{"compound": "NbPS(011)", "space_group": "Immm", "method": "RPBE", "RPBE ΔE_ads(*H) [eV]": -0.03, "RPBE ΔE_ads(*S) [eV]": 0.02, "ΔE_H* − ΔE_S* (RPBE) [eV]": -0.05}
{"compound": "rock-salt zirconium monoarsenide(100)", "method": "RPBE", "RPBE ΔE_ads(*H) [eV]": 0.37}
{"compound": "ErAl₂Si₂(01-11)", "space_group": "P-3m1", "method": "RPBE", "RPBE ΔE_ads(*H) [eV]": -0.43, "RPBE ΔE_ads(*N) [eV]": -0.35, "ΔE_H* − ΔE_N* (RPBE) [eV]": -0.08}
{"compound": "MgCuGa", "space_group": "Imma", "system": "(101) surface", "method": "RPBE", "remark": "relaxed again to a volume 8% larger than its try's", "RPBE ΔE_ads(*H) [eV]": 0.13, "CH₃ adsorption energy (RPBE) [eV]": 1.10, "E_ads(H) − E_ads(CH₃) (RPBE) [eV]": -0.97}
{"compound": "NbSb2", "space_group": "C2/m", "system": "(20-1) surface", "method": "RPBE", "RPBE ΔE_ads(*H) [eV]": 0.14}
{"compound": "GdCo3", "space_group": "R-3m", "system": "(0001) surface", "method": "RPBE", "RPBE ΔE_ads(*H) [eV]": -0.89, "RPBE ΔE_ads(*N) [eV]": -1.42, "ΔE_H* − ΔE_N* (RPBE) [eV]": 0.53}
{"compound": "ThNi2Ge2", "space_group": "I4/mmm", "system": "(103) surface", "method": "RPBE", "RPBE ΔE_ads(*H) [eV]": 0.01, "CO adsorption energy (RPBE) [eV]": -1.08, "E_ads(H) − E_ads(CO) (RPBE) [eV]": 1.09}
{"compound": "TmRhSb", "space_group": "Pnma", "system": "(210) surface", "method": "RPBE", "RPBE ΔE_ads(*H) [eV]": -0.62, "CH₃ adsorption energy (RPBE) [eV]": 0.49, "E_ads(H) − E_ads(CH₃) (RPBE) [eV]": -1.11}